First-principles data

compound; space group; system; method; remark; result
monoclinic HfO2; P21/c; Sr on Hf's site next to interstitial H, net spin 1 μB at charge -2 and 0 μB at charge -3; hybrid DFT (HSE06); "one charge is never the lowest (negative U); the pair isn't bound at some charges; one vibration describes it poorly; such values missed their lab check"; "Huang–Rhys factor on the q = -2 potential energy surface, starting from the q = -3 structure 59; effective vibrational quantum ħΩ at charge -2 along the generalized coordinate Q between charge states -2 and -3 24 meV; Huang–Rhys factor on the q = -3 potential energy surface, starting from the q = -2 structure 67; effective vibrational quantum ħΩ at charge -3 along the generalized coordinate Q between charge states -2 and -3 31 meV"
α-quartz O2Si; P3221, no. 154; complex of sulfur incorporated on the oxygen sublattice and an oxygen vacancy defect (S_O–v_O), net spin moment: 1 μB for charge -1, 0 μB for charge -2, metastable defect configuration for charge -1; HISS; "the same atoms are lower as another defect; it has rearranged away from the named sites; one vibration describes it poorly; such values missed their lab check"; "Huang–Rhys factor on the q = -1 potential energy surface, starting from the q = -2 structure 120; effective vibrational quantum ħΩ at charge -1 along the generalized coordinate Q between charge states -1 and -2 25 meV; Huang–Rhys factor on the q = -2 potential energy surface, starting from the q = -1 structure 77; effective vibrational quantum ħΩ at charge -2 along the generalized coordinate Q between charge states -1 and -2 27 meV"
beta-N4Si3; -; complex of boron incorporated on the silicon sublattice and interstitial hydrogen (B_Si–H_i), net spin moment: 0 μB for charge 0, 1 μB for charge -1, metastable defect configuration for charge 0; HISS; "a lower electronic state was found; one charge is never the lowest (negative U); one vibration describes it poorly; from an extrapolated curve; such values missed their lab check"; Huang–Rhys factor on the q = -1 potential energy surface, starting from the q = 0 structure 37
alpha-Al2O3; R-3c; interstitial Au, net spin 1 μB at charge 0 and 0 μB at charge -1; hybrid DFT (HSE06); "one charge is never the lowest (negative U); one vibration describes it poorly; such values missed their lab check"; "Huang–Rhys factor on the q = 0 potential energy surface, starting from the q = -1 structure 59; effective vibrational quantum ħΩ at charge 0 along the generalized coordinate Q between charge states 0 and -1 24 meV; Huang–Rhys factor on the q = -1 potential energy surface, starting from the q = 0 structure 34; effective vibrational quantum ħΩ at charge -1 along the generalized coordinate Q between charge states 0 and -1 35 meV; PL FWHM (0 K, electron capture, initial charge 0) 0.53 eV; free-to-bound emission linewidth at 0 K (hole capture in charge state -1) 0.58 eV"